hexagonal boron nitride, V(N)–H(i) center, at the measured lattice, charge -1, spin 1/2, about Cs symmetry, nucleus: B with 3 N at 1.44 to 1.47 Å, 2.67 Å from the atom with the most spin, mean of 2 alike by HSE06 hybrid DFT (remark: in a test radical the isotropic part was over 25% off the all-electron value) -> isotropic ¹¹B hyperfine coupling constant 1.74 MHz, ¹¹B anisotropic hyperfine constant b (A∥ = a + 2b) 0.84 MHz